[Cu(C<sub>7</sub>H<sub>3</sub>NO<sub>4</sub>)(H<sub>2</sub>O)<sub>2</sub>]⁻ dissolved in water, tetrahedral, singlet, ligand bound by 1 carboxyl O and 1 ring N; ligand, in any protonation state: dipicolinate by B3LYP-D4/C-PCM with 12 explicit outer waters -> ⟨r(Cu–N_ring)⟩ 1.993 Å, mean coordination bond length ⟨Cu–O(carboxyl)⟩ 2.232 Å, mean Cu–O(water) bond distance 2.143 Å, number of H-bonds donated by the solute to the outer waters 3, number of hydrogen bonds accepted from outer-sphere water molecules 9
aqueous [Cu(C3H3N2)2]⁻, linear, singlet, ligand bound by 2 ring N; ligand, in any protonation state: pyrazole by B3LYP-D4/C-PCM with 12 explicit outer waters -> ⟨r(Cu–N_ring)⟩ 1.881 Å, number of H-bonds donated by the solute to the outer waters 0.00, number of hydrogen bonds accepted from outer-sphere water molecules 6